[PBEsol on HSE06 geometries] 4H-SiC (space group P63mc, no. 186), Hg substituting for Si, 4H, charge state +1, S = 3/2, hexagonal Si site, approximately C_3v symmetry: total spin population on the C atoms = 2.45 electrons, total spin population on the Hg atoms = 0.28 electrons, total spin population on the Si atoms = 0.26 electrons
[HSE06 hybrid DFT] diamond (C), complex of a single vacancy and a substitutional Sn dopant, q = -1, S = 1/2, ~C_2h: total spin population on the C atoms = 1.00 electrons, total spin population on the Sn atoms = 0.00 electrons
[PBEsol on HSE06 geometries] HfZrO4 (space group Pc, no. 7), complex of F substituting for O and C substituting for O, polar orthorhombic, alternating Hf and Zr (001) layers, -2 charge state, spin 1/2, occupying the O site coordinated by 1 Hf and 2 Zr (average distance 2.11 Å) and the O site coordinated by 2 Hf and 2 Zr (average distance 2.19 Å), near-C1 point symmetry: total spin population on the C atoms = 0.00 electrons, total spin population on the F atoms = 0.01 electrons, total spin population on the Hf atoms = 0.15 electrons, total spin population on the O atoms = 0.30 electrons, total spin population on the Zr atoms = 0.53 electrons
[HSE06 hybrid DFT] ferroelectric orthorhombic HfO2, complex of Ti substituting for Hf and C substituting for O, net charge -1, electron spin 1/2, host O site with 3 bonds to Hf averaging 2.10 Å, symmetry close to C1 (remark: this charge is never the stable one; the electron may be partly the host's own): total spin population on the C atoms = 0.68 electrons, total spin population on the Hf atoms = 0.03 electrons, total spin population on the O atoms = 0.20 electrons, total spin population on the Ti atoms = 0.10 electrons